Compound  Space group  Case  Functional  Remark  Result  measured
Al1 Co1 Ni1 Ti1  P4mm, No. 99  -  PET-OMat-S (machine-learned potential)  -  second-order elastic constant C44 83.12 GPa; Hill-averaged Poisson ratio 0.334; polycrystalline longitudinal elastic wave velocity v_l 6.096 km/s; transverse acoustic velocity v_T in polycrystalline form 3.045 km/s; Debye temperature Θ_D from the average sound velocity 435.4 K  -
NbW2Mo3  Cmm2  +3% biaxial strain in the (010) plane, other dimensions held  DFT (PBE)  -  density of states N(E) averaged over approximately E_F ± 0.2 eV 0.538 states/eV per atom; total energy per atom referenced to zero strain 48.71 meV per atom; average in-plane stress (σ_xx + σ_yy)/2 (tensile > 0) 15.19 GPa  -
PbHgSSe  P3m1  -  HSE06@PBE  -  computed minimum direct band gap 1.258 eV  -
27R-silicon carbide  R3m, No. 160  [1-100] axis strained uniaxially by -2.4%  GFN1-xTB (tight binding)  -  computed band gap 2.14 eV  unstrained SiC (6H, P63mc): band gap 3.02 eV (low temperature)
Bi3SbS3Te3  -  sheet, -1% biaxial strain in its plane  DFT (PBE)  -  average nearest-neighbor distance 2.912 angstrom; thickness between the outermost atoms 7.283 angstrom; minimum first-shell coordination distance d_min of Te 2.993 angstrom; maximum first-shell Te–neighbour separation r_max 3.050 angstrom  -
Al1 Ga1 O3  R-3, No. 148  -  DFT (PBEsol)  -  enthalpy of formation -2.51 eV per atom  -
m-zirconium dioxide  -  -  PET-OMAD-S (machine-learned potential)  -  compression modulus 158 GPa  bulk modulus 210 GPa (ZrO2 type, 7-coordinated)
Sb  Cmce  -  LAK  -  density of states N(E) averaged over approximately E_F ± 0.4 eV 0.184 states/eV per atom  -
Hf1 S3 Se1 W1  P3m1, No. 156  at the lattice parameters of ReWS₃Se  PBE+D3(BJ)  -  DOS(E_F) 0.214 states/eV per atom  -
CrCl3  -  sheet, on the lattice of CrBr3  DFT (LDA)  -  electron affinity (EA) 5.74 eV  -
orthorhombic perovskite scandium aluminate  -  +3% uniaxial deformation along [001], cell otherwise fixed  rigid-ion Morse (force field)  -  total energy per atom referenced to zero strain 10.85 meV per atom; uniaxial stress σ (positive in tension) 11.88 GPa  -
Cu₂NiSnS₄ (copper nickel tin sulfide)  Fmm2, No. 42  -  WC  -  enthalpy of formation -0.33 eV per atom  -
Hf2 O8 Si1 Zr1  P2, No. 3  at the lattice parameters of Hf₂ZrTiO₈  DFT (PBE)  -  average electron effective mass 1.07 m_0  -
Bi1 K1 O6 Sr1 Ti1  F-43m, No. 216  -  vdW-DF  -  average electron effective mass 0.33 m_0  -
As1 In3 P2  P3m1, No. 156  -  GFN1-xTB (tight binding)  without LO-TO splitting  maximum zone-center phonon frequency (no LO-TO splitting) 337 cm^-1  -
Zr2NbO6  Immm  -  DFT (PBEsol)  -  mass density 6.467 g/cm^3; average nearest-neighbor distance 2.161 angstrom; lattice parameter a 3.562 angstrom; unit cell dimension b 5.008 angstrom; lattice parameter c 10.69 angstrom; mean bond length between the Nb site and its 8 nearest neighbours 2.154 angstrom  -
ZrAs (zirconium monoarsenide)  P6₃/mmc, No. 194  wurtzite-type initial configuration  DFT (PBEsol)  -  enthalpy of formation -0.85 eV per atom  -
Li12WMoN8  P-4m2  -  DFT (r2SCAN)  -  computed band gap 3.21 eV  -
Na1 Pd4 Sb2  R-3m, No. 166  -  SevenNet-0 (machine-learned potential)  -  second-order elastic constant C44 10.36 GPa; Hill-averaged Poisson ratio 0.405; polycrystalline longitudinal elastic wave velocity v_l 3.130 km/s; transverse acoustic velocity v_T in polycrystalline form 1.252 km/s; Debye temperature Θ_D from the average sound velocity 154.9 K  -
Ta3 W4  I4mm, No. 107  -  WC  -  density of states N(E) averaged over approximately E_F ± 0.2 eV 0.753 states/eV per atom  -
N2 Nb1 Zr1  P4/mmm, No. 123  (001) in-plane biaxial strain of +3.6%, no out-of-plane cell relaxation  PW91  -  density of states N(E) averaged over approximately E_F ± 0.2 eV 0.508 states/eV per atom; total energy per atom referenced to zero strain 55.47 meV per atom; average in-plane stress (σ_xx + σ_yy)/2 (tensile > 0) 19.82 GPa  -
Ge1 Pb1 Si14  P-42m, No. 111  -  PET-OMAD-S (machine-learned potential)  -  average volume per atom 21.1 A^3/atom  -
Rh3 Se2 Si2  R-3m, No. 166  -  DFT (r2SCAN)  -  density of states N(E) averaged over approximately E_F ± 0.2 eV 0.415 states/eV per atom; Hill shear modulus 65.37 GPa; polycrystalline Young's modulus (Hill) 168.6 GPa; second-order elastic constant C11 216.6 GPa; second-order elastic constant C12 81.83 GPa; second-order elastic constant C13 86.36 GPa  -
Al1 As1 In1 Sb1  R3m, No. 160  -  SCAN  -  computed band gap 0.28 eV  -